Calculated properties

Ir5Au (P2/m)
functional: OFR2
average volume per atom: 15 Å³/atom

A15 Mo3Sn (Pm-3n), As substituting for Sn, 25% As
functional: DFT-PBEsol
electronic density of states near the Fermi level (within about 0.4 eV): 0.547 states/eV per atom

Sb₄Se₃Te₃ (#71), (010) slab, 9.1 Å thick layer
functional: HLE17
electronic density of states near the Fermi level (within about 0.2 eV): 0.568 states/eV per atom

Fe₂SSe (#99), V_Se× center, 32-atom supercell, referenced to the pure elements
functional: SevenNet-l3i5 (machine-learned potential)
remark: doubtful: it includes the strain energy of another functional's geometry
formation energy E_f: 2.6 eV